Simulation summary

We ran DFT (LDA) on a Co_Ni center in ordered Hf0.5Ti0.5Ni2 [F-43m] (1 in 16) and found that its average DOS within approximately ±0.4 eV of the Fermi level is 1.159 states/eV per atom.
When Al2B2Ni [P4/mbm] is calculated with vdW-DF-cx, the average DOS within approximately ±0.4 eV of the Fermi level is 0.293 states/eV per atom.
We ran DFT-r2SCAN on a neutral V_Al center (site 2 of 4) in Al9MoPtW [P312] (36-atom cell) and found that its average DOS within approximately ±0.4 eV of the Fermi level is 0.435 states/eV per atom.
We ran HISS on a neutral V_Sc center (next to 4 As and 2 Se) in As4Sc5Se [I4/m] (30-atom cell) and found that its average DOS within approximately ±0.4 eV of the Fermi level is 0.056 states/eV per atom.
We ran DFT-PBEsol on a Ge_Pd center in cubic PdSe2 (1 in 8) and found that its average DOS within approximately ±0.4 eV of the Fermi level is 0.575 states/eV per atom.
When a neutral N_i center in S7SeTa3W [Cm] (36-atom cell) is calculated with DFT-r2SCAN, the average DOS within approximately ±0.4 eV of the Fermi level is 0.411 states/eV per atom.
We ran DFT-PBEsol on a neutral V_Si center in CMo2Si2Sr [P4/mmm] (24-atom cell) and found that its average DOS within approximately ±0.4 eV of the Fermi level is 0.495 states/eV per atom.
We ran DFT-HSE06 on Hf4MnRh3 [P4/mmm] and found that its average DOS within approximately ±0.4 eV of the Fermi level is 0.478 states/eV per atom.
We ran DFT-r2SCAN on a W_Ga center in Heusler Co2FeGa (1 in 8) and found that its average DOS within approximately ±0.4 eV of the Fermi level is 0.275 states/eV per atom, its spin polarization near the Fermi level is 26.43 %, its total spin moment per cell is 43 μ_B and its highest spin magnetic moment among all atomic sites is 3.033 μ_B.
When ordered Ta2Mo0.5W0.5Co5 [Fmmm] is calculated with MS-B86bl, the average DOS within approximately ±0.4 eV of the Fermi level is 0.879 states/eV per atom and the Ta2WCo5–Ta2MoCo5 mixing energy (Pmmm endmembers as reference) is -0.389 meV per atom.
When Au substituting for Ni in Ca3PtPd2Ni6 [C2/m] (1 in 18) is calculated with DFT-r2SCAN, the average DOS within approximately ±0.4 eV of the Fermi level is 0.710 states/eV per atom, the spin polarization near the Fermi level is -46.49 %, the total spin moment per cell is 8.06 μ_B and the highest spin magnetic moment among all atomic sites is 0.571 μ_B.
When a Zr_W center (site 1 of 3) in C2N5Nb2W5 [P-6m2] (6.67% Zr) is calculated with DFT-r2SCAN, the average DOS within approximately ±0.4 eV of the Fermi level is 0.288 states/eV per atom.
We ran DFT-r2SCAN on BaGa4Pd3 [P4/mmm] and found that its average DOS within approximately ±0.4 eV of the Fermi level is 0.423 states/eV per atom.
We ran r²SCAN+SOC on a neutral Ag_Bi center in Ag9Bi2Y [P-1] (36-atom cell) and found that its average DOS within approximately ±0.4 eV of the Fermi level is 0.393 states/eV per atom.
We ran DFT-r2SCAN on a Pb_Si center in Pd5Si [Cmcm] (1 in 6) and found that its average DOS within approximately ±0.4 eV of the Fermi level is 0.679 states/eV per atom.
We ran DFT-r2SCAN on a Ti_Hf center in Be2Hf [P6/mmm] (1 in 12) and found that its average DOS within approximately ±0.4 eV of the Fermi level is 0.520 states/eV per atom.